| crystal | space group | method | result |
|---|---|---|---|
| SnMgCuAgTe4 | I-4, no. 82 | r²SCAN | mean atomic volume 32 Å³ per atom |
| Zn3Pd2 | R-3m, no. 166 | HSE06 | formation energy per atom -0.6 eV/atom |